Rh5Zn4In (P4/mmm) by r2SCAN meta-GGA → width of hyperbolic range 0.00 eV, mean interband ε2 from 800 to 2500 nm 16
Y5Ir4Zn (P4/mmm) by r2SCAN meta-GGA → width of hyperbolic range 0.00 eV, mean interband ε2 from 800 to 2500 nm 50
tetragonal V$_2$CoPd (P4/mmm) by r2SCAN meta-GGA → width of hyperbolic range 0.00 eV, mean interband ε2 from 800 to 2500 nm 46
Au2Zn2Al (Cmc21) by r2SCAN meta-GGA → width of hyperbolic range 0.00 eV, mean interband ε2 from 800 to 2500 nm 56
Sc4PdPt2 (R-3m) by r2SCAN meta-GGA → width of hyperbolic range 0.00 eV, mean interband ε2 from 800 to 2500 nm 33
tetragonal Rh$_2$CuAl$_3$ (P4/mmm) by r2SCAN meta-GGA → width of hyperbolic range 0.00 eV, mean interband ε2 from 800 to 2500 nm 34
Sc2AgAl (P4/mmm) by r2SCAN meta-GGA → width of hyperbolic range 0.00 eV, mean interband ε2 from 800 to 2500 nm 27
hexagonal BaAg$_4$Sn$_6$ (P$\bar{6}$m2) by r2SCAN meta-GGA → width of hyperbolic range 0.00 eV, mean interband ε2 from 800 to 2500 nm 74
tetragonal Y$_3$ZrCu$_4$ (P4/mmm) by r2SCAN meta-GGA → width of hyperbolic range 0.00 eV, mean interband ε2 from 800 to 2500 nm 39
orthorhombic Y$_6$Rh$_5$Pd (Cmmm) by r2SCAN meta-GGA → width of hyperbolic range 0.00 eV, mean interband ε2 from 800 to 2500 nm 34
orthorhombic RhAuSn$_4$ (Pbam) by r2SCAN meta-GGA → width of hyperbolic range 0.00 eV, mean interband ε2 from 800 to 2500 nm 51
MnPt5Sn (P4/mmm) by r2SCAN meta-GGA → width of hyperbolic range 0.00 eV, mean interband ε2 from 800 to 2500 nm 36
CoNi2AgN (P4/mmm) by r2SCAN meta-GGA → width of hyperbolic range 0.00 eV, mean interband ε2 from 800 to 2500 nm 27
trigonal PdAu$_3$In$_3$Sn$_3$ (P3m1) by r2SCAN meta-GGA → width of hyperbolic range 0.00 eV, mean interband ε2 from 800 to 2500 nm 49
tetragonal BaY$_4$Al$_5$ (P4/mmm) by r2SCAN meta-GGA → width of hyperbolic range 0.00 eV, mean interband ε2 from 800 to 2500 nm 26
tetragonal Ca$_2$CoAuN (P4/mmm) by r2SCAN meta-GGA → width of hyperbolic range 0.00 eV, mean interband ε2 from 800 to 2500 nm 18